First-principles data

Task: estimate the PET-OMat-S (machine-learned potential) result for InAlPBi (space group Pmc21).
Answer: formation enthalpy -0.09 eV per atom

Q: What does PET-OMat-S (machine-learned potential) give for SnInSb (space group F-43m)?
A: The formation enthalpy is 0.15 eV per atom.

Task: estimate the hybrid DFT (HSE06) result for SnGeSi (space group C2/m) (remark: doubtful: it includes the strain energy of another functional's geometry).
Answer: formation enthalpy 0.08 eV per atom

Q: What does r2SCAN+D3(BJ) give for Bi2Sb2SeTe5 (space group C2/m)?
A: The formation enthalpy is -0.22 eV per atom.

Q: What does DFT (PBEsol) give for PtCaCN (space group P4/nmm)?
A: The formation enthalpy is -0.44 eV per atom.

Task: estimate the SG4 result for Pt2Hf2Se7Te (space group Pm) (remark: doubtful: it includes the strain energy of another functional's geometry).
Answer: formation enthalpy -0.76 eV per atom

Q: What does DFT (LDA) give for NbW3C2N2 (space group Pmm2) (remark: doubtful: it includes the strain energy of another functional's geometry)?
A: The formation enthalpy is -0.69 eV per atom.

Q: What does hybrid DFT (HSE06) give for Ga2InZn3Pd3Rh3 (space group Cmm2)?
A: The formation enthalpy is -0.74 eV per atom.

Q: What does r2SCAN+rVV10 give for TaSeS (space group P2/m)?
A: The formation enthalpy is -1.08 eV per atom.

Q: What does PET-MAD-S 1.6 (machine-learned potential) give for ScSeF (space group P63/mmc)?
A: The formation enthalpy is -2.78 eV per atom.

Q: What does PET-OMat-S (machine-learned potential) give for NiPdHf (space group I4mm)?
A: The formation enthalpy is -0.61 eV per atom.

Q: What does rMS-RPBEl give for orthorhombic PdTi martensite?
A: The formation enthalpy is -0.61 eV per atom.